Computed values

ScInTe3 (R-3m) | r²SCAN+rVV10 | volume per atom: 34 Å3/atom
Mo4N3 (Imm2) | DFT (PBEsol) | shear modulus: 194 GPa | modulus of elasticity: 494 GPa
Sr2Zn3(PO4)2(TeO3)2 (P21/c) | r²SCAN+rVV10 | E_f: -2.2 eV/atom
Nb5Al (Cmmm) | r2SCAN meta-GGA | density: 7.71 g cm⁻³ | E_hull (compound itself excluded from the hull): 43 meV atom⁻¹ | E_coh per atom: 6.09 eV/atom | DOS(EF): 0.84 per eV per atom
HfVW (Imma), (1 2 1) surface plane | r2SCAN meta-GGA (remark: on (121), O next to Hf, H to Hf and V) | kinetic barrier to dissociation of surface-bound H2O with the r2SCAN meta-GGA: 0.20 eV | ETS(H2O dissociation, r²SCAN): -0.92 eV
TiTaRu2 (Fm-3m) | r2SCAN meta-GGA | shear modulus: 92 GPa | modulus of elasticity: 245 GPa
In6WO12 (R-3) | r²SCAN with spin-orbit coupling | r2SCAN spin splitting at the valence band maximum: 0.000 meV | coefficient of the k-linear term in the valence-band-edge spin splitting calculated with r2SCAN: 0.00 eV Å | Rashba character of the spin texture around the valence band maximum in r²SCAN: 0.00 % | CBM spin splitting (r2SCAN): 0.000 meV | r2SCAN k-linear spin-splitting coefficient at the CBM: 0.00 eV Å
MgHf15Si16 (Cm) | r2SCAN meta-GGA | E_f: -0.8 eV/atom